Calculated properties

In5As3S3 in #8 / r²SCAN / E_form: -0.5 eV per atom
IrO2(OH) in C2/c / r²SCAN / E_form: -0.8 eV per atom
GeSb2Se4 in #160 / r²SCAN+D4 / E_form: -0.2 eV per atom
CoTa2O6 in P42/mnm / HSE06 / E_form: -2.7 eV per atom
Rh5Pt4 in #139 / r²SCAN / E_form: 0.0 eV per atom
thiospinel CuTi2S4 in Fd-3m / r²SCAN+rVV10 / E_form: -1.4 eV per atom
alpha-LiMgP / HSE06 / E_form: -0.9 eV per atom
Y5Ge2O12 in C2/m / r²SCAN / E_form: -3.1 eV per atom
RuAsTe in #14 / r²SCANh / E_form: -0.6 eV per atom
Sr32HfV7N32 in #1 / HSEsol / E_form: -1.0 eV per atom
InAsSe in Pnma / vdW-DF3-opt2 / E_form: -0.3 eV per atom
TlAgTiTe3 in #11 / r²SCAN+rVV10 / E_form: -0.5 eV per atom
Tc4Fe3Ga2 in #2 / r²SCAN / E_form: -0.1 eV per atom
Zn3Al2S6 in #5 / r²SCAN / E_form: -1.1 eV per atom
Cu4HgZnSi2S8 in #111 / r²SCAN / E_form: -0.6 eV per atom
KAlSe2 in #140 / r²SCAN / E_form: -1.3 eV per atom
Ge4SbSe5 in #71 / r²SCAN+rVV10 / E_form: -0.1 eV per atom
Er4O4S3 in #38 / r²SCAN / E_form: -3.2 eV per atom
V18Ga6C12O in #189, non-spin-polarized / r²SCAN / E_form: -0.6 eV per atom
PrTiN2 in #59 / r²SCAN / E_form: -1.7 eV per atom
Gd3YO6 in Ia-3 / r²SCAN / E_form: -3.8 eV per atom
Cd3Zn2TeSe4 in #44 / r²SCAN / E_form: -0.7 eV per atom
HoAgSe2 in P212121 / r²SCAN+rVV10 / E_form: -1.4 eV per atom
V5S4 in I4/m / PBEsol / E_form: -1.1 eV per atom